Task: estimate the DD-r2SCANH result for Se<sub>S</sub> in tetragonal Al<sub>2</sub>SiS (I-42d, No. 122) (with 6.25% selenium).
Answer: theoretical widest gap near the Fermi level 1.927 eV and theoretical gap between filled and empty levels 1.927 eV

Q: What does DFT (PBEsol) give for the (110) surface of MoMn2Ga (Fm-3m) (6.2 Å film)?
A: The surface energy is 2.4 J/m2.

Task: estimate the TASK result for tetragonal Sc<sub>2</sub>HfP<sub>2</sub> (P4/mbm, No. 127).
Answer: density of states within about 0.4 eV of the Fermi level 0.592 states/eV per atom

Q: What does DFT-LDA give for Nb<sub>Re</sub> (site 1 of 2) in trigonal MoReS<sub>2</sub>Te<sub>2</sub> (P3m1, No. 156) (1/6 substitution) (remark: doubtful: it includes the strain energy of another functional's geometry)?
A: The substitution energy is -3.2 eV.